Ga2O3 (amorphous), Ga atom (bonded to 5 O; to 4 O without the defect; 3.42 Å from the defect) at an O vacancy (charge 0; the missing O was bonded to 3 Ga; nearest metals Ga at 1.2 Å, Ga at 1.9 Å, Ga at 2.5 Å, Ga at 3.3 Å and Ga at 3.4 Å) by r2SCAN (remark: such values missed their lab check; a learned potential made the glass; includes a lasting rearrangement of the glass) => ⁷¹Ga quadrupole coupling constant (C_Q) -25.2 MHz, EFG tensor asymmetry 0.63
the gas-phase dissociation phenol → Ph + OH by CCSD(T)//ωB97X-D3(BJ) (remark: not checked against measurements) => bond dissociation energy at 0 K 4.73 eV
polar orthorhombic (Pca21) HfO2, (111) film at 0% biaxial strain, single domain, axis 1 the long one and 3 along the polarization as counted from fluorite by r2SCAN+rVV10 (remark: not checked against measurements) => elastic stiffness constant C44 99 GPa, elastic stiffness constant C55 100 GPa, elastic stiffness constant C66 143 GPa
distorted cubic TaN(100) without adsorbates, N atom (bonded to 2 C and Hf, and to Ta of the surface; one of 3 alike) of intact adsorbed HfCp(NMe2)3, θ = 0.65 nm⁻² by r2SCAN ΔSCF on r2SCAN+rVV10 geometries (remark: not checked against measurements; the thin slab distorts; the surface is metastable, as it has a lower form; the slab is probably too thin, so it may be 0.4 eV off; a bond of the surface opens) => work-function-corrected N 1s BE shift (adsorbate-free surface Φ added) relative to N coordinated to 2 C and one Hf in tris(dimethylamino)cyclopentadienylhafnium vapor -0.64 eV, initial-state part of the N 1s shift (relative to N bonded to 2 C and Hf in gaseous HfCp(NMe2)3, after adding the adsorbate-free surface's work function) 1.31 eV, final-state (screening) part of the N 1s shift (relative to N bonded to 2 C and Hf in gaseous HfCp(NMe2)3, after adding the adsorbate-free surface's work function) -1.95 eV
dissociative electron attachment to gas-phase ZnBrI yielding ZnI⁻ + Br by r2SCAN-D4//ωB97X-D3(BJ) (remark: not checked against measurements) => thermochemical threshold Eth(0 K) 1.58 eV
[Cr(HO2)(H2O)5]²⁺(aq) ⇌ [Cr(HO2)(OH)(H2O)4]⁺(aq) + H⁺(aq), ligand, in any protonation state: peroxide by ωB97M-V/SMD//B3LYP-D4 with 12 explicit outer waters (remark: this method missed its lab check; the method's mean absolute error on like measurements is 1.6 log units) => −log Ka at 25 °C 1.9, standard Gibbs free energy of reaction at 25 °C 10.9 kJ mol⁻¹
non-crystalline In–Ga–Zn oxide with [In]:[Ga]:[Zn] = 1:1:2, In atom (with a share of the trapped electrons; neighbours O at 2.11, 2.21, 2.31 and 2.52 Å; nearest metal Ga at 2.56 Å; 3.98 Å from the defect) at interstitial H (charge -1; as a hydroxyl; nearest metals Ga at 2.5 Å, In at 2.7 Å, Ga at 2.8 Å, In at 3.0 Å and Zn at 3.1 Å) by r2SCAN (remark: a learned potential made the glass; the structure isn't a minimum in HSE06; metals trap two of the electrons, and in HSE06 such forms are almost never as stable as charge +1; includes a lasting rearrangement of the glass) => additional s electron count in the atom's sphere compared with its defect-free value 0.20
Al(CH3)* dissociation into Al* and CH3* on Cu(111) by rev-vdW-DF2 (remark: this method puts whole depositions too far uphill) => surface reaction energy ΔE, each adsorbate in its own cell 1.15 eV
N vacancy near the interface of Si3N4 deposited on the polar faces of Al0.25Ga0.75N, 1.4 Å deep in a-Si3N4 on N-face Al0.25Ga0.75N (000-1), interface 2, 3 Si neighbours by HSE06 (remark: one site in one model; a metastable level; this method missed its lab check; includes rebonding) => ET,vert(0→+1) − EV(Al0.25Ga0.75N) 1.44 eV, E_rel (q: 0 → +1, after the vertical transition) 2.09 eV, mass-weighted distortion ΔQ (+1/0) 8.1 amu^½ Å
a free-standing (100) film of 7 cation layers cut from cubic (fluorite, Fm-3m) CeO2, bare by r2SCAN+rVV10 (remark: not checked against measurements) => surface stress fxx (x along the 5.43 Å cell edge, tensile > 0) 1.48 N/m, surface stress f⊥ (perpendicular to the 5.43 Å cell edge, positive for tension) 1.48 N/m, shear surface stress along the 5.43 Å cell edge (absolute value) 0.00 N/m
amorphous InGaZnO4 (cooled at 3 K/ps), O atom (bonded to 1 In, 2 Ga and 1 Zn; 3.43 Å from the defect) at an O vacancy holding one H (charge -1; as H on metal; the missing O was bonded to 1 In, 1 Ga and 2 Zn; nearest metals Zn at 1.6 Å, Zn at 1.9 Å, Ga at 2.2 Å, In at 2.6 Å and Ga at 3.0 Å) by r2SCAN (remark: not checked against measurements; a learned potential made the glass; metals trap two of the electrons, and in HSE06 such forms are almost never as stable as charge +1; without the cell's charged background, about 0.2 eV higher per unit of positive charge; with the core hole its sign may differ) => O 1s binding energy shift without final-state effects, relative to the O average in the defect-free film 0.52 eV, initial-state O 1s core-level shift (CLS) from the same atom's binding energy in the pristine structure 0.06 eV
pristine Ru(0001), reaction CoCp(CO)2 → Co(C5H5)(CO)* + CO* (CoCp(CO)2 = dicarbonyl(cyclopentadienyl)cobalt) at a full inhibitor layer of acetylacetone (enol) (bound by Hacac → C5H7O2* + ½ H2; 2.5 per nm²), less one molecule per cell,, surface cell area 1.57 nm² by optB88-vdW//r2SCAN+rVV10 (remark: not checked against measurements; its electronic state is in doubt) => energy of the adsorbed products relative to the separated reactants -2.41 eV
β-Si3N4, titanium–hydrogen complex (Ti_Si–H_i), charge -1, Cs symmetry, local vibrational mode: the 3rd highest of 8 by r2SCAN => mode kinetic energy fraction on the defect H 0.93, fractional contribution to the kinetic energy of the mode from one nitrogen atom located 2.12 Å from the defect hydrogen 0.04, angle between the c axis and the displacement of the defect H atom 89 degrees
4H-SiC, nickel interstitial, direction-averaged, 4H stacking, uncharged defect by HSE06 (partly with r2SCAN force constants) + T-matrix and Boltzmann transport (remark: the same calculation in r2SCAN missed its lab check; from a small supercell, whose images affect the defect strongly) => threshold defect concentration (10% decrease in lattice thermal conductivity κ_lat, 300 K) 2e+18 cm⁻³, threshold defect concentration (50% decrease in lattice thermal conductivity κ_lat, 300 K) 6.5e+19 cm⁻³
amorphous WO3 with 4.1 OH per nm² (a model of tungsten's native oxide), carrying the product of O-H* + MoO2Cl2 → O-MoO2Cl* + HCl, reaction MoO2Cl* + H2 → (MoO2Cl·H2)* (with its H-H bond parted), 1.46 nm² cell by r2SCAN+rVV10 (remark: one patch of a glass that a learned potential made; the path was followed in a higher electronic state; the precursor's own reaction is doubtful) => length of the new H-O bond in the product (shorter of two) 0.96 Å, length of the new H-O bond in the product (longer of two) 0.97 Å
Nb at the Σ13 (510)[001] symmetric tilt grain boundary in bcc Mo, one solute atom per 0.76 nm² by r2SCAN (remark: not checked against measurements) => ΔE_seg,FS from substitutional bulk Mo, minimum-energy site on either fracture surface, negative if bound -0.09 eV